We ran r2SCAN on a Zn atom (bonded to 4 O; 3.47 Å from the defect) at an O vacancy holding one H (charge +1; as H on metal; the missing O was bonded to 2 Ga and 1 Zn; nearest metals Ga at 1.9 Å, Zn at 2.0 Å, Ga at 2.5 Å, Ga at 2.5 Å and Zn at 3.5 Å) in a-Ga-Zn-O (cation ratio Ga:Zn = 2:1) (remark: such values missed their lab check; a learned potential made the glass; includes a lasting rearrangement of the glass) and found that its nuclear quadrupole coupling constant C_Q of ⁶⁷Zn is -22.6 MHz and its EFG asymmetry parameter η is 0.37.
We ran r2SCAN with semicore states on a Zn atom (bonded to 4 O at 1.84 to 2.24 Å) in amorphous In-Ga-Zn oxide (In:Ga:Zn = 1:3:6) (defect-free, quenched sample 8) (remark: such values missed their lab check; a learned potential made the glass) and found that its nuclear quadrupole coupling constant C_Q of ⁶⁷Zn is -39.1 MHz.
When a Zn atom (bonded to 4 O at 1.91 to 2.15 Å) in amorphous In-Ga-Zn oxide (In:Ga:Zn = 3:2:1) (defect-free, quenched sample 3) is calculated with LAK on r2SCAN geometries (remark: such values missed their lab check; a learned potential made the glass), the nuclear quadrupole coupling constant C_Q of ⁶⁷Zn is 30.4 MHz.
We ran LAK on r2SCAN geometries on a Zn atom (bonded to 4 O; 3.81 Å from the defect) at interstitial H (charge -1; as H on metal; nearest metals In at 1.9 Å, In at 1.9 Å, Ga at 3.2 Å, Ga at 3.3 Å and Ga at 3.3 Å) in amorphous In-Ga-Zn oxide (In:Ga:Zn = 3:1:1) (remark: such values missed their lab check; a learned potential made the glass; usually not the lowest form at this charge) and found that its nuclear quadrupole coupling constant C_Q of ⁶⁷Zn is 34.3 MHz.
When a Zn atom (bonded to 4 O and 1 H; to 4 O without the defect; 1.71 Å from the defect) at an O vacancy with one H 2.9 Å away (charge -1; as H on metal; the missing O was bonded to 4 Zn; the metals nearest to the vacant site are Zn at 1.1 Å, Zn at 1.6 Å, Zn at 2.2 Å, Zn at 3.2 Å and Zn at 3.3 Å) in amorphous InGaZnO_x (In/Ga/Zn molar ratio 1/1/4) is calculated with r2SCAN (remark: such values missed their lab check; a learned potential made the glass; metals trap two of the electrons, and in HSE06 such forms are almost never as stable as charge +1; includes a lasting rearrangement of the glass), the nuclear quadrupole coupling constant C_Q of ⁶⁷Zn is 16.7 MHz and the EFG asymmetry parameter η is 0.82.
We ran LAK on r2SCAN geometries on a Zn atom (bonded to 4 O; 3.88 Å from the defect) at an O vacancy (charge 0; the missing O was bonded to 1 Ga and 2 Zn; nearest metals Ga at 1.5 Å, Zn at 1.5 Å, Zn at 1.8 Å, Ga at 3.1 Å and Zn at 3.2 Å) in a-Ga-Zn-O (cation ratio Ga:Zn = 1:5) (remark: such values missed their lab check; a learned potential made the glass) and found that its nuclear quadrupole coupling constant C_Q of ⁶⁷Zn is 25.6 MHz.
When a Zn atom (bonded to 4 O; 3.80 Å from the defect) at an O vacancy with one H 2.2 Å away (charge -1; as H on metal; the missing O was bonded to 1 In and 3 Zn; the metals nearest to the vacant site are Zn at 1.5 Å, In at 1.9 Å, Zn at 2.4 Å, Zn at 2.5 Å and Zn at 3.7 Å) in amorphous In-Ga-Zn oxide (In:Ga:Zn = 2:1:2) is calculated with HSE06 on r2SCAN geometries (remark: such values missed their lab check; a learned potential made the glass; metals trap two of the electrons, and in HSE06 such forms are almost never as stable as charge +1), the nuclear quadrupole coupling constant C_Q of ⁶⁷Zn is -17.7 MHz.
When a Zn atom (bonded to 4 O at 1.90 to 2.18 Å) in a-Ga-Zn-O (cation ratio Ga:Zn = 1:1) (pristine structure from quench run 4) is calculated with LAK on r2SCAN geometries (remark: such values missed their lab check; a learned potential made the glass), the nuclear quadrupole coupling constant C_Q of ⁶⁷Zn is -33.6 MHz.
When a Zn atom (bonded to 4 O; to 5 O without the defect; 2.57 Å from the defect) at an O vacancy with one H 3.1 Å away (charge -1; as H on metal; the missing O was bonded to 1 Ga and 2 Zn; the metals nearest to the vacant site are Zn at 1.6 Å, Ga at 1.6 Å, Zn at 2.2 Å, Zn at 2.6 Å and In at 3.3 Å) in amorphous InGaZnO_x (In/Ga/Zn molar ratio 2/1/1) is calculated with HSE06 on r2SCAN geometries (remark: such values missed their lab check; a learned potential made the glass; the structure isn't a minimum in HSE06; it may ionize in a larger cell; metals trap two of the electrons, and in HSE06 such forms are almost never as stable as charge +1), the nuclear quadrupole coupling constant C_Q of ⁶⁷Zn is -20.8 MHz.
When a Zn atom (neighbours O at 1.88, 1.91 and 2.03 Å; nearest metal Ga at 3.14 Å; 2.59 Å from the defect) at an O vacancy (charge +2; the missing O was bonded to 2 Ga and 1 Zn; nearest metals Ga at 2.1 Å, Ga at 2.5 Å, Zn at 2.6 Å, Ga at 2.9 Å and Ga at 3.3 Å) in a-Ga-Zn-O (cation ratio Ga:Zn = 5:1) is calculated with r2SCAN (remark: such values missed their lab check; a learned potential made the glass; includes a lasting rearrangement of the glass), the nuclear quadrupole coupling constant C_Q of ⁶⁷Zn is 42.0 MHz and the EFG asymmetry parameter η is 0.69.
We ran LAK on r2SCAN geometries on a Zn atom (bonded to 5 O; 3.64 Å from the defect) at interstitial H (charge +1; as a hydroxyl; nearest metals Zn at 2.6 Å, In at 2.6 Å, Ga at 2.6 Å, In at 2.7 Å and Zn at 2.8 Å) in amorphous InGaZnO4 (remark: such values missed their lab check; a learned potential made the glass; includes a lasting rearrangement of the glass) and found that its nuclear quadrupole coupling constant C_Q of ⁶⁷Zn is -23.6 MHz.
We ran LAK on r2SCAN geometries on a Zn atom (bonded to 5 O at 1.94 to 2.25 Å) in a-In-Zn-O (cation ratio In:Zn = 5:1) (pristine structure from quench run 5) (remark: such values missed their lab check; a learned potential made the glass) and found that its nuclear quadrupole coupling constant C_Q of ⁶⁷Zn is -21.3 MHz.
When a Zn atom (bonded to 4 O; 3.81 Å from the defect) at interstitial H (charge -1; as H on metal; nearest metals Zn at 1.6 Å, Zn at 1.7 Å, Zn at 2.0 Å, Zn at 2.7 Å and Zn at 3.4 Å) in a-Ga-Zn-O (cation ratio Ga:Zn = 1:2) is calculated with LAK on r2SCAN geometries (remark: such values missed their lab check; a learned potential made the glass; usually not the lowest form at this charge), the nuclear quadrupole coupling constant C_Q of ⁶⁷Zn is -7.8 MHz.
When a Zn atom (bonded to 4 O; 3.81 Å from the defect) at an O vacancy holding two H (charge +2; as one H on metal and a hydroxyl; the missing O was bonded to 2 In and 2 Zn; nearest metals Zn at 1.8 Å, In at 2.4 Å, In at 2.4 Å, Zn at 2.8 Å and Zn at 3.6 Å) in a-In-Zn-O (cation ratio In:Zn = 1:5) is calculated with HSE06 on r2SCAN geometries (remark: such values missed their lab check; a learned potential made the glass), the nuclear quadrupole coupling constant C_Q of ⁶⁷Zn is 17.3 MHz.
When a Zn atom (bonded to 4 O; 3.38 Å from the defect) at an O vacancy holding two H (charge 0; as two H on metals; the missing O was bonded to 3 Ga and 1 Zn; nearest metals Ga at 1.7 Å, Ga at 2.0 Å, Ga at 2.4 Å, Zn at 2.7 Å and Ga at 3.5 Å) in amorphous InGaZnO_x (In/Ga/Zn molar ratio 1/4/1) is calculated with HSE06 on r2SCAN geometries (remark: such values missed their lab check; a learned potential made the glass), the nuclear quadrupole coupling constant C_Q of ⁶⁷Zn is -25.2 MHz.
When a Zn atom (bonded to 4 O; 3.83 Å from the defect) at an O vacancy (charge 0; the missing O was bonded to 1 In and 3 Zn; nearest metals In at 1.7 Å, Zn at 1.8 Å, Zn at 2.1 Å, Zn at 2.5 Å and In at 3.3 Å) in a-In-Zn-O (cation ratio In:Zn = 1:3) is calculated with HSE06 on r2SCAN geometries (remark: such values missed their lab check; a learned potential made the glass; it may ionize in a larger cell), the nuclear quadrupole coupling constant C_Q of ⁶⁷Zn is 15.4 MHz.
We ran HSE06 on r2SCAN geometries on a Zn atom (bonded to 4 O; to 5 O without the defect; 2.33 Å from the defect) at an O vacancy (charge +2; the missing O was bonded to 1 Ga and 3 Zn; nearest metals Zn at 2.1 Å, Zn at 2.3 Å, Ga at 2.9 Å, Zn at 2.9 Å and Zn at 3.4 Å) in amorphous InGaZnO_x (In/Ga/Zn molar ratio 1/1/2) (remark: such values missed their lab check; a learned potential made the glass) and found that its nuclear quadrupole coupling constant C_Q of ⁶⁷Zn is -17.0 MHz.
We ran HSE06 on r2SCAN geometries on a Zn atom (bonded to 4 O; 3.52 Å from the defect) at an O vacancy holding two H (charge +2; as one H on metal and a hydroxyl; the missing O was bonded to 1 In and 2 Zn; nearest metals Zn at 1.7 Å, In at 2.1 Å, Zn at 2.5 Å, In at 3.4 Å and In at 3.5 Å) in a-In-Zn-O (cation ratio In:Zn = 2:1) (remark: such values missed their lab check; a learned potential made the glass; the sign means little, as η is near 1) and found that its nuclear quadrupole coupling constant C_Q of ⁶⁷Zn is -17.5 MHz.
We ran r2SCAN with semicore states on a Zn atom (bonded to 4 O at 1.89 to 2.04 Å) in amorphous InGaZnO_x (In/Ga/Zn molar ratio 2/1/3) (pristine structure from quench run 6) (remark: such values missed their lab check; a learned potential made the glass) and found that its nuclear quadrupole coupling constant C_Q of ⁶⁷Zn is -21.7 MHz.
We ran LAK on r2SCAN geometries on a Zn atom (bonded to 4 O at 1.91 to 1.97 Å) in a-In-Zn-O (cation ratio In:Zn = 1:2) (pristine structure from quench run 4) (remark: such values missed their lab check; a learned potential made the glass) and found that its nuclear quadrupole coupling constant C_Q of ⁶⁷Zn is 20.5 MHz.
We ran HSE06 on r2SCAN geometries on a Zn atom (bonded to 5 O; 3.78 Å from the defect) at an O vacancy holding one H (charge +1; as H on metal; the missing O was bonded to 1 In and 2 Ga; nearest metals Ga at 1.9 Å, In at 2.1 Å, Ga at 2.4 Å, Zn at 2.8 Å and In at 3.6 Å) in amorphous InGaZnO_x (In/Ga/Zn molar ratio 1/2/1) (remark: such values missed their lab check; a learned potential made the glass; the sign means little, as η is near 1) and found that its nuclear quadrupole coupling constant C_Q of ⁶⁷Zn is -10.4 MHz.
We ran r2SCAN with semicore states on a Zn atom (bonded to 4 O at 1.88 to 2.08 Å) in amorphous InGaZnO_x (In/Ga/Zn molar ratio 5/1/6) (pristine structure from quench run 5) (remark: such values missed their lab check; a learned potential made the glass) and found that its nuclear quadrupole coupling constant C_Q of ⁶⁷Zn is -21.7 MHz.
When a Zn atom (bonded to 4 O; 3.91 Å from the defect) at interstitial H (charge -1; as H on metal; nearest metals In at 1.8 Å, In at 2.3 Å, Ga at 2.4 Å, Ga at 2.7 Å and Ga at 3.1 Å) in amorphous InGaZnO_x (In/Ga/Zn molar ratio 1/3/2) is calculated with HSE06 on r2SCAN geometries (remark: such values missed their lab check; a learned potential made the glass; usually not the lowest form at this charge; includes a lasting rearrangement of the glass; the sign means little, as η is near 1), the nuclear quadrupole coupling constant C_Q of ⁶⁷Zn is -24.8 MHz.